DD-PBE0 on HSE06 geometries run on wurtzite GaN [P63mc], Ca on Ga's site next to Mg on Ga's site, charge 0, spin 1, about C1 symmetry, nucleus: Mg with 4 N at 2.00 to 2.09 Å, part of the defect, 2.09 Å from the atom with the most spin (remark: the isotropic part lacks core polarization) finished: isotropic HFCC of magnesium-25 = 1.96 MHz, anisotropic ²⁵Mg hyperfine coupling constant b (A∥ = a + 2b) = -0.23 MHz
r2SCAN on HSE06 geometries run on rock salt MgO, Li substitutional on Mg neighboring a Na substitutional on Mg (Li_Mg–Na_Mg), charge -1, spin 1/2, about Cs symmetry, nucleus: Mg with 6 O at 2.03 to 2.14 Å, 2.03 Å from the atom with the most spin (remark: HSE06, which gave the structure, may spread the hole too far; the isotropic part lacks core polarization) finished: isotropic HFCC of magnesium-25 = 2.91 MHz, anisotropic ²⁵Mg hyperfine coupling constant b (A∥ = a + 2b) = -0.30 MHz
HSE run on monoclinic HfO2 [P21/c], Mg substitutional on Hf neighboring a S substitutional on O (Mg_Hf–S_O), charge -1, spin 1/2, on the O site with 3 Hf at a mean 2.08 Å, about C1 symmetry, nucleus: Mg with 4 O at 1.95 to 2.21 Å and 1 S at 2.36 Å, part of the defect, 2.36 Å from the atom with the most spin (remark: this charge is never the stable one; the isotropic part lacks core polarization) finished: isotropic HFCC of magnesium-25 = -0.83 MHz, anisotropic ²⁵Mg hyperfine coupling constant b (A∥ = a + 2b) = -0.45 MHz
HSE run on alpha-quartz SiO2 [P3221], Mg on Si's site next to Mg on Si's site, charge -1, spin 1/2, about C1 symmetry, nucleus: Mg with 4 O at 1.83 to 2.25 Å, part of the defect, 2.25 Å from the atom with the most spin (remark: the isotropic part lacks core polarization) finished: isotropic HFCC of magnesium-25 = 1.57 MHz, anisotropic ²⁵Mg hyperfine coupling constant b (A∥ = a + 2b) = -0.27 MHz